Simulation summary

Calculations on orthorhombic ZrGeSi (No. 63) with DFT-r2SCAN yield a cohesive energy of the solid of 5.37 eV atom⁻¹ and a DOS at the Fermi level of 0.215 per eV per atom.